trigonal CdMg7S6Se2 [P3m1], under biaxial strain of +3% in the (0001) plane, other dimensions fixed; MS0; CBM effective mass 0.33 m_0
trigonal Na2Ta2Se3S [P3m1], +2% (0001) biaxial strain; GLLB-SC (remark: doubtful); CBM effective mass 0.35 m_0
triclinic C10H10Cl2CdN6O2 [P-1]; r2SCAN+D3(BJ) (remark: doubtful); CBM effective mass 4.38 m_0
C18H4I4N4S4 [P-1], at 6 GPa; LDA (remark: doubtful); CBM effective mass 0.67 m_0
orthorhombic CBr4N2S3 [Pna2_1], pressure: 2 GPa; r2SCAN+D3(BJ); CBM effective mass 3.85 m_0
tetragonal MgSn3O4 [I4mm], in the CdSn3O4 lattice; rVV10; CBM effective mass 0.35 m_0
monoclinic As3N5 [C2/c], pressure: 20 GPa; GGA-PBEsol; CBM effective mass 0.28 m_0
Mg3Cd3Se4Te2 [P3m1]; LDA; CBM effective mass 0.10 m_0
rhombohedral KRb2Ag3BiSb [R3m]; optB88-vdW; CBM effective mass 0.27 m_0
LuGaB2O6 [R-3]; GGA-PBEsol; CBM effective mass 0.58 m_0
tetragonal Mg3Cd2ZnS6 [P-4m2]; HSE; CBM effective mass 0.23 m_0
monoclinic C12H6N2O2S2 [P2_1/c], pressure: 4 GPa; rVV10 (remark: doubtful); CBM effective mass 1.67 m_0
alpha-O, pressure: 1.5 GPa; rVV10; CBM effective mass 1.92 m_0
demicheleite-(Br) (BiSBr), +2.4% (010) biaxial strain; LDA; CBM effective mass 0.37 m_0
YSO [P1]; LDA; CBM effective mass 0.89 m_0
tetragonal Ag2ZnSiTe4 [I-4]; r²SCAN; CBM effective mass 0.12 m_0
CdBe2HgS4 [I-42m]; mTASK (remark: doubtful); CBM effective mass 0.32 m_0
rhombohedral Pb3CdS2Se2 [R3m], -2.25% (11-20) biaxial strain; r2SCAN+rVV10 (remark: doubtful); CBM effective mass 0.24 m_0
orthorhombic BaIn2B2O7 [Cmcm]; r²SCAN; CBM effective mass 0.45 m_0
MgSnH6 [P312]; r²SCAN; CBM effective mass 0.27 m_0
SrZrSe3 [Pnma]; GGA-PBEsol (remark: doubtful: the gap is so narrow that the bands may be inverted); CBM effective mass 0.42 m_0
orthorhombic CO [Pnma]; mBJ; CBM effective mass 2.10 m_0
gamma-TaNO, +1.6% (100) biaxial strain; r²SCAN; CBM effective mass 1.25 m_0
tetragonal HfS2 [P4_2/nmc]; HSE; CBM effective mass 0.44 m_0
rhombohedral CSe2 [R-3m]; LDA; CBM effective mass 1.43 m_0
tetragonal LiBiOSe [P4/nmm]; MGGAC; CBM effective mass 0.28 m_0
Al4PAsSb2 [Cm], +3% uniaxial strain along [001]; mBJ; CBM effective mass 0.38 m_0
tetragonal Sr3PbS4 [P4/mmm]; GGA-PBEsol; CBM effective mass 0.20 m_0
trigonal Ca2SeF2 [P-3m1]; TASK; CBM effective mass 0.82 m_0
YCuS2 [R-3m]; HSE; CBM effective mass 0.67 m_0
Sr2AgO2I [R-3m]; WC; CBM effective mass 0.55 m_0
rhombohedral RbTaI6 [R-3m]; r²SCAN (remark: doubtful: it relaxed to a cell whose proportions differ from the given one's by over 8%); CBM effective mass 1.17 m_0